crystal	symmetry	functional	shear modulus [GPa]	Young's modulus [GPa]
GaPt2GeSe8	P2/m	r²SCAN	22	56
Cs8Mo3O16As	P-1	r2SCAN+U	9	23
Fe3Na2O6	C2/m	r2SCAN+U+rVV10	57	144
Re6C3N	P-6m2	r²SCAN	249	622
Cr3N4	P-3m1	r²SCAN	180	430
TiAs2	I4/mcm	r²SCAN	47	125
Zn3W3O8	R3m	r²SCAN	78	207
Ti15AuO32	P-1	r²SCAN	99	254
Al2PtNi2Ge	P4/mmm	r²SCAN	29	83
Ni11OsP4	P1	r²SCAN	49	138
Al2Co4CAs	P4mm	r²SCAN	77	200
Pd16Hf5ScSi7	I4mm	LDA	79	210
Pr2TeF4	R-3m	r2SCAN+rVV10	49	127
Zn7HgMg24O32	P4/mmm	r²SCAN	109	270
Mg7Hg8TcSe8S8	R3m	r²SCAN	15	42
Dy3SrSi4	Pmmn	r2SCAN+rVV10	57	136